Q: What does HISS give for orthorhombic Zr2TaNbGe2 (Immm) (ε_biax = -3% in the (001) plane)?
A: The calculated band gap is 0.00 eV.

Task: estimate the B1WC result for rhombohedral YNaO2 (R-3m) (at the lattice parameters of YCuO2).
Answer: calculated band gap 3.19 eV

Q: What does DD-r2SCANH give for Mg2ZnCd3O6 (P1)?
A: The calculated band gap is 3.04 eV.

Q: What does HISS+SOC give for monoclinic AgAsO3 (C2/m)?
A: The calculated band gap is 3.00 eV.

Task: estimate the r2SCAN+D3(BJ) result for Be2PN3 (Cmc21) (at 10 GPa).
Answer: calculated band gap 5.50 eV

Q: What does DD-RSH-CAM give for rhombohedral NaBa2CsCl6 (R3)?
A: The calculated band gap is 8.68 eV.

Q: What does HSE06 give for tetragonal Ir4PtAl5 (P4/mmm)?
A: The calculated band gap is 0.00 eV.

Q: What does vdW-DF-C09 give for InGa2Al2P5 (I-4m2)?
A: The calculated band gap is 1.28 eV.